Compound & Case & Method & Remark & Shortest bond from adsorbate S to surface Rh [Å] \\
\hline
adsorbed COS on bare Rh(111) & molecular adsorbate, areal density 1.01 nm⁻² & rev-vdW-DF2 & at best metastable, as a reacted form is lower in r2SCAN+rVV10 & 2.34 \\